DFT results

Calculations on NaGaW2O8 (space group P2/c) with perturbation theory (r2SCAN+U) yield an ε∞ used in AMSET of 4.0.

With perturbation theory (r2SCAN), we obtain for chalcopyrite CaGeN2 an ε∞ used in AMSET of 5.2.

Calculations on Ca2PbSnTe4 (space group R-3m) (temperature: 900, bands: hse06, carriers: holes, doping: 19) with perturbation theory (r2SCAN) yield an ε∞ used in AMSET of 10.1.

With perturbation theory (r2SCAN), we obtain for PdNa2O2 (space group #71) an ε∞ used in AMSET of 4.2.

With perturbation theory (r2SCAN), we obtain for InAgTeSe (space group #24) (temperature: 600, bands: hse06, carriers: electrons, doping: 19) an ε∞ used in AMSET of 9.1.

With perturbation theory (r2SCAN), we obtain for Sr3RhC3N3 (space group #176) an ε∞ used in AMSET of 5.4.

Calculations on Ga3Cu3Te4Se2 (space group #5) with perturbation theory (r2SCAN) yield an ε∞ used in AMSET of 11.0.

Calculations on GaInZnO4 (space group #160) with perturbation theory (r2SCAN) yield an ε∞ used in AMSET of 4.1.

With perturbation theory (r2SCAN), we obtain for zinc-blende GaAs (space group #216) an ε∞ used in AMSET of 11.5.

With perturbation theory (r2SCAN), we obtain for SrP2 (space group P21/c) an ε∞ used in AMSET of 8.5.

Calculations on Be4Te3Se (space group #121) (temperature: 900, bands: hse06, carriers: electrons, doping: 19) with perturbation theory (r2SCAN) yield an ε∞ used in AMSET of 6.6.

Calculations on rock-salt InN with perturbation theory (r2SCAN) yield an ε∞ used in AMSET of 8.9.